Task: estimate the PET-OMat-S (machine-learned potential) result for Nb8Ni2AlSi [P422].
Answer: lowest zone-center optical phonon frequency (negative if imaginary) 105.2 cm⁻¹

Task: estimate the DFT (PBE) result for tetragonal LLTO (Ti2LiLaO6).
Answer: lowest zone-center optical phonon frequency (negative if imaginary) -214.8 cm⁻¹

Task: estimate the PET-OMat-S (machine-learned potential) result for CdSnSeTe [Pmm2] (on the lattice of CdZnSeTe).
Answer: lowest zone-center optical phonon frequency (negative if imaginary) -60.85 cm⁻¹

Q: What does RPBE give for Bi2Mg2Ca [P-3m1, No. 164]?
A: The lowest zone-center optical phonon frequency (negative if imaginary) is 57.35 cm⁻¹.

Q: What does GFN1-xTB (tight binding) give for a sheet of ZrS2 (+2.4% uniaxial strain in its plane, at right angles to a shortest lattice vector)?
A: The lowest zone-center optical phonon frequency (negative if imaginary) is 147.9 cm⁻¹.

Task: estimate the GFN1-xTB (tight binding) result for SiSn [Pmma, No. 51] (-2.4% biaxial strain in the (001) plane, other dimensions held).
Answer: lowest zone-center optical phonon frequency (negative if imaginary) -54.62 cm⁻¹

Q: What does MACE-MPA-0 (machine-learned potential) give for Zn2MgCd3O6 [P31m, No. 157] (+1% uniaxial strain along [11-20], other dimensions held)?
A: The lowest zone-center optical phonon frequency (negative if imaginary) is 73.04 cm⁻¹.

Task: estimate the SevenNet-l3i5 (machine-learned potential) result for Ir3PdGeSi3 [Pm, No. 6].
Answer: lowest zone-center optical phonon frequency (negative if imaginary) 60.58 cm⁻¹

Task: estimate the PBE+D3(BJ) result for Hf3S4Se2 [P-3m1].
Answer: lowest zone-center optical phonon frequency (negative if imaginary) 19.91 cm⁻¹

Q: What does MEAM (force field) give for hcp Y [P63/mmc] (+1.5% uniaxial strain along [11-20], other dimensions held)?
A: The lowest zone-center optical phonon frequency (negative if imaginary) is 96.80 cm⁻¹.

Q: What does MACE-MPA-0 (machine-learned potential) give for hexagonal Li3P [P6_3/mmc, No. 194]?
A: The lowest zone-center optical phonon frequency (negative if imaginary) is 124.5 cm⁻¹.

Task: estimate the PET-OMat-S (machine-learned potential) result for PbCuP2 [I-42d, No. 122].
Answer: lowest zone-center optical phonon frequency (negative if imaginary) 62.56 cm⁻¹

Q: What does SevenNet-l3i5 (machine-learned potential) give for AlSc2YN4 [I4/mmm, No. 139]?
A: The lowest zone-center optical phonon frequency (negative if imaginary) is -220.4 cm⁻¹.

Q: What does PET-OMat-S (machine-learned potential) give for WSnO5 [Pmn2_1, No. 31] (remark: doubtful)?
A: The lowest zone-center optical phonon frequency (negative if imaginary) is -28.34 cm⁻¹.

Q: What does revPBE+D3(BJ) give for LiBSe2 [P3m1, No. 156] (+3% biaxial strain in the (0001) plane)?
A: The lowest zone-center optical phonon frequency (negative if imaginary) is 40.89 cm⁻¹.

Q: What does SevenNet-l3i5 (machine-learned potential) give for V2TaC3 [P-6m2, No. 187]?
A: The lowest zone-center optical phonon frequency (negative if imaginary) is 67.82 cm⁻¹.

Task: estimate the PET-OMat-S (machine-learned potential) result for Cu4BN2Cl [P4/mmm, No. 123].
Answer: lowest zone-center optical phonon frequency (negative if imaginary) 46.29 cm⁻¹

Q: What does Stillinger-Weber (force field) give for Hg3Cd2S3Se2 [R3m, No. 160]?
A: The lowest zone-center optical phonon frequency (negative if imaginary) is 32.62 cm⁻¹.

Task: estimate the DFT (PBE) result for ScCuO2 [P3m1].
Answer: lowest zone-center optical phonon frequency (negative if imaginary) -106.2 cm⁻¹, direction-averaged optical dielectric constant 6.202 and isotropically averaged refractive index n(λ → ∞) 2.490

Q: What does DFT (PBEsol) give for zircon-type BNbO4?
A: The lowest zone-center optical phonon frequency (negative if imaginary) is 142.8 cm⁻¹, the direction-averaged optical dielectric constant is 5.922, the isotropically averaged refractive index n(λ → ∞) is 2.433 and the birefringence Δn (n_e − n_o) is -0.029.

Q: What does MEAM (force field) give for hcp Co [P6_3/mmc, No. 194] (at 15 GPa)?
A: The lowest zone-center optical phonon frequency (negative if imaginary) is 168.1 cm⁻¹.

Q: What does SevenNet-l3i5 (machine-learned potential) give for alpha-PbCsBr3 (-2.4% uniaxial strain along [111], other dimensions held)?
A: The lowest zone-center optical phonon frequency (negative if imaginary) is 10.75 cm⁻¹.

Q: What does PET-OMat-S (machine-learned potential) give for AlScPAs [Pmn2_1, No. 31] (on the lattice of InAlPAs)?
A: The lowest zone-center optical phonon frequency (negative if imaginary) is 63.68 cm⁻¹.

Task: estimate the EAM (force field) result for PdPt2 [P-3m1].
Answer: lowest zone-center optical phonon frequency (negative if imaginary) 65.47 cm⁻¹

Task: estimate the DFT (PBE) result for GaInSb2 [P3m1, No. 156].
Answer: lowest zone-center optical phonon frequency (negative if imaginary) 34.12 cm⁻¹

Q: What does DFT (PBE) give for ZnMg5O6 [P2/m, No. 10]?
A: The lowest zone-center optical phonon frequency (negative if imaginary) is 136.9 cm⁻¹, the direction-averaged optical dielectric constant is 3.454 and the isotropically averaged refractive index n(λ → ∞) is 1.859.

Q: What does DFT (r2SCAN) give for BC8 Sn?
A: The lowest zone-center optical phonon frequency (negative if imaginary) is 41.86 cm⁻¹.

Q: What does PET-OMat-S (machine-learned potential) give for theta-CuGa2 [P4/mmm] (+4.5% biaxial strain in the (001) plane)?
A: The lowest zone-center optical phonon frequency (negative if imaginary) is 53.71 cm⁻¹.

Task: estimate the DFT (PBEsol) result for TaSbO5 [Cmmm, No. 65].
Answer: lowest zone-center optical phonon frequency (negative if imaginary) -171.8 cm⁻¹

Q: What does MACE-MPA-0 (machine-learned potential) give for NbTaK2O6 [Fm-3m, No. 225]?
A: The lowest zone-center optical phonon frequency (negative if imaginary) is -137.9 cm⁻¹.

Task: estimate the DFT (PBEsol) result for InSc2YN4 [I4/mmm, No. 139] (+2.25% uniaxial strain along [100]).
Answer: lowest zone-center optical phonon frequency (negative if imaginary) 23.28 cm⁻¹

Task: estimate the DFT (PBEsol) result for NbC [P-6m2, No. 187].
Answer: lowest zone-center optical phonon frequency (negative if imaginary) 505.3 cm⁻¹